Crystal, Space group, Case, Theory, Result
La2TiN2Te2, I4/mmm, -, HSE06, V/N 21.6 Å3/atom
Zn8SSe7, R3m, "neutral missing Se atom (V_Se) (site 5 of 7), 48-atom supercell", HSE06, mean outward relaxation of the nearest neighbours around the defect -0.290 Å; displacement d_max of the most displaced host atom 0.604 Å
Zr3Cr8Al, P3m1, "neutral missing Cr atom (V_Cr) (site 2 of 4), pure-element reservoirs, 36-atom supercell", r2SCAN, E_form 1.67 eV
CeOs2Si2, I4/mmm, "(100) surface, 4.2 Å film", BEEF-vdW, work function Φ 4.53 eV
kagome-staircase Ni3V2O8, -, "In incorporated on the Ni sublattice (In_Ni) (site 2 of 2), 1 of 6 replaced", PBEsol, net spin magnetic moment per cell 9 μB; largest atomic spin magnetic moment 1.429 μB
Al3B3N3Sb2P, P31m, -, MACE-MPA-0 (machine-learned potential), E_f -0.41 eV/atom
PtPd4InGe, P4/mmm, "neutral In-on-Pd antisite (In_Pd), pure-element reservoirs, 28-atom supercell", PBEsol, E_form 0.20 eV
TaNb2Al, P4/mmm, "(110) surface, 4.8 Å thick film", PBEsol, calculated E_gap 0.00 eV
KHBr2, I4/mcm, "(100) surface, 3.6 Å thick film", HSE06, separation of the film's two opposite outermost atomic planes 1.844 Å; minimum distance between any two atoms 1.703 Å
Y2Pt4Al3Ge, P-4m2, "neutral missing Al atom (V_Al) (4-fold site), 30-atom supercell", PBEsol, mean density of states in a window of roughly ±0.4 eV centred on E_F 0.505 states/eV per atom
ScTe, P63/mmc, -, r2SCAN+SOC, mean density of states in a window of roughly ±0.4 eV centred on E_F 0.661 states/eV per atom
δ-Pd2Al3, -, "Zn incorporated on the Pd sublattice (Zn_Pd), 1 of 18 replaced", r2SCAN, substitution energy 1.82 eV
Hf3ZrO, P1, "N substituting for O (next to 5 Hf and 1 Zr), 1 in 6", r2SCAN, mean density of states in a window of roughly ±0.4 eV centred on E_F 0.549 states/eV per atom
La3Y2Au3, -, "(001) slab, ≈11-Å-thick layer with the outermost Y substituted by Sc, indices in the ordered crystal's lattice basis", WC, work function Φ 2.09 eV
Fe2Co2PtNi, P-3m1, -, EAM (force field), lowest Γ-point phonon frequency excluding acoustic modes (imaginary reported as negative) 111.8 cm⁻¹
SnGe4SiN8, I-4, -, r2SCAN, unit-cell edge length a 6.863 Å; unit cell dimension c 6.888 Å